Si₂Cl₆/Mo₅Si₃(110) (Si-terminated) / detailed balance with unit sticking on r2SCAN+rVV10//rev-vdW-DF2 (remark: the same calculation in rev-vdW-DF2 missed its lab check on binding energies) / log10 of the desorption rate constant in s⁻¹ (200 °C): 11.6 / log10 of the desorption rate constant in s⁻¹ (300 °C): 12.5 / log10 of the desorption rate constant in s⁻¹ (400 °C): 13.0